DFT results

* initially bare Ir(111), after adsorbing 23.6 H per nm², 0.76 nm² cell: r2SCAN+rVV10 number of broken back bonds in the cell 0.0